GGA-PBE run on 2H-carborundum(11-20) surface, 7.7 Å layer with hydrogen surface passivation finished: electron affinity χ = 2.11 eV
LDA run on Ga3P2Sb(11-20) surface (No. 156), 4.0 Å thick film finished: electron affinity χ = 3.95 eV
revPBE+D3(BJ) run on orthorhombic tridymite (SiO2) (C2221), (110) surface, 4.4 Å film finished: electron affinity χ = 2.79 eV [measured: SiO2 (phase not stated): electron affinity = 0.9 eV]
rVV10 run on WMoSe4 (C2/m), sheet, 3 layers finished: electron affinity χ = 4.09 eV
r²SCAN run on In2CO(11-20) surface (No. 160), 7.4 Å thick film finished: electron affinity χ = 4.78 eV
GGA-PBEsol run on Ga3PAs2(100) surface (No. 44), 5.9 Å thick film finished: electron affinity χ = 4.94 eV
GGA-PBEsol run on LiBiI4 (Imma), (110) surface, 6.3 Å film finished: electron affinity χ = 4.02 eV
HSE06 run on In4Te3S, sheet (remark: doubtful) finished: electron affinity χ = 4.02 eV